DFT results

Task: estimate the r²SCAN result for Rb₂GdScO₄ [Pc, monoclinic] (remark: the magnetic order is undecided).
Answer: largest atomic moment 6.80 μB, magnetisation 0.48 T and lead of parallel spins over the best other order 0.0 meV per magnetic atom